DFT results

1. SrZnB2O5 [C2]: r²SCAN one-dimensional r.m.s. amplitude of vibration of strontium atoms at 0 K 0.043 Å, one-dimensional r.m.s. amplitude of vibration of zinc atoms at 0 K 0.047 Å, one-dimensional r.m.s. amplitude of vibration of boron atoms at 0 K 0.055 Å, one-dimensional r.m.s. amplitude of vibration of oxygen atoms at 0 K 0.061 Å
2. MgHg<sub>2</sub>Te<sub>3</sub> [Cmc2<sub>1</sub>, orthorhombic]: r2SCAN+rVV10 one-dimensional r.m.s. amplitude of vibration of magnesium atoms at 0 K 0.065 Å, one-dimensional r.m.s. amplitude of vibration of mercury atoms at 0 K 0.049 Å, one-dimensional r.m.s. amplitude of vibration of tellurium atoms at 0 K 0.044 Å
3. Li<sub>2</sub>Cu<sub>2</sub>O(SO<sub>4</sub>)<sub>2</sub> [P4<sub>2</sub>, tetragonal]: r²SCAN one-dimensional r.m.s. amplitude of vibration of lithium atoms at 0 K 0.094 Å, one-dimensional r.m.s. amplitude of vibration of copper atoms at 0 K 0.043 Å, one-dimensional r.m.s. amplitude of vibration of sulfur atoms at 0 K 0.043 Å, one-dimensional r.m.s. amplitude of vibration of oxygen atoms at 0 K 0.064 Å
4. ZnIn<sub>2</sub>SeS<sub>3</sub> [P1, triclinic]: r2SCAN+rVV10 one-dimensional r.m.s. amplitude of vibration of zinc atoms at 0 K 0.049 Å, one-dimensional r.m.s. amplitude of vibration of indium atoms at 0 K 0.042 Å, one-dimensional r.m.s. amplitude of vibration of selenium atoms at 0 K 0.044 Å, one-dimensional r.m.s. amplitude of vibration of sulfur atoms at 0 K 0.053 Å